{"formula": "monoclinic ZnWO4", "sg": "P2/c", "case": "Co_Zn defect, site fraction 1/8", "xc": "optB86b-vdW+U", "total spin moment per cell [Bohr magnetons]": 3, "largest local magnetic moment (spin contribution) [Bohr magnetons]": 2.787}
{"formula": "YAu4Zn3", "sg": "R-3m", "xc": "PET-MAD-S 1.6 (machine-learned potential)", "C44 [GPa]": 20.91, "νH": 0.391, "polycrystalline P-wave velocity [km/s]": 3.214, "transverse elastic wave velocity in the polycrystal [km/s]": 1.359, "Debye temperature derived from elastic moduli [K]": 174.8}
{"formula": "monoclinic HfZrS4", "sg": "C2/m", "case": "free-standing 2D crystal, 1-layer-thick film", "xc": "r2SCAN+D3(BJ)", "conduction band minimum below the vacuum level [eV]": 5.2}
{"formula": "rhombohedral Zr2WVC4(11-20)", "sg": "R3m", "case": "7.9-Å-thick slab", "xc": "PBEsol", "surface energy σ [J/m^2]": 3.0}
{"formula": "rhombohedral KCrSeTe(11-20)", "sg": "R3m", "case": "7.9-Å-thick slab", "xc": "HSE06", "ionization potential [eV]": 4.3}
{"formula": "Ti4C3Bi", "sg": "R-3m", "case": "neutral Bi vacancy, 32-atom cell, from the pure elements", "xc": "N12", "remark": "doubtful: it includes the strain energy of another functional's geometry", "defect formation enthalpy ΔHf [eV]": 1.0}
{"formula": "tetragonal MgNb2Rh3(1 1 0)", "sg": "P4/mmm", "case": "8.3-Å-thick slab", "xc": "HSE06", "remark": "doubtful: it includes the strain energy of another functional's geometry", "surface energy σ [J/m^2]": 2.1}
{"formula": "monoclinic Fe2Pd8Au(1 0 0)", "sg": "C2/m", "case": "13.2-Å-thick slab", "xc": "r²SCAN", "near-Fermi-level density of states (DOS, window half-width ≈ 0.2 eV) [states/eV per atom]": 0.576, "largest local magnetic moment (spin contribution) [Bohr magnetons]": 3.638}